First-principles data

triclinic BaAg₂SnTeS₃ in P1, #1 by r2SCAN+rVV10 -> calculated direct gap E_g^dir 0.91 eV, calculated band gap including spin-orbit coupling 0.78 eV
rhombohedral RbPaAs₂ in R3̄m, #166 by HSE -> calculated direct gap E_g^dir 1.99 eV, calculated band gap including spin-orbit coupling 1.86 eV, calculated minimum direct band gap with spin-orbit coupling 1.95 eV